Task: estimate the diffusion Monte Carlo on cohesion (with LDA's fixed nodes, against r²SCAN) result for ScHSe (space group P-6m2).
Answer: change in cohesive energy on going from DFT to diffusion QMC -0.06 eV per atom